Simulation summary

Q: What does r²SCAN give for the vacancy-Sc pair (V(C)–Sc(Si)) in 4H-SiC (P6₃mc, No. 186) (4H structure, charge state +1, at the carbon site coordinated by 4 Si at 1.88 to 1.90 Å and the silicon site coordinated by 4 C at 1.88 to 1.89 Å) (remark: such values missed their lab check; the frozen core may make Si's shifts 10 to 20% too large)?
A: The initial-state Si 2p BE shift vs. the perfect crystal (avg. of 3 atoms, 2.4 Å from defect center) is 0.99 eV and the initial-state Si 2p BE shift vs. the perfect crystal (avg. of 2 atoms, 3.3 Å from defect center) is 0.22 eV.

Q: What does r²SCAN give for B on Si's site next to interstitial K in α-quartz SiO2 (P3221) (charge 0) (remark: such values missed their lab check)?
A: The initial-state chemical shift of the silicon 2p binding energy for one atom 4.0 Å from the centre of the defect, referenced to the perfect lattice is 0.32 eV and the initial-state chemical shift of the silicon 2p binding energy for one atom 4.2 Å from the centre of the defect, referenced to the perfect lattice is 0.45 eV.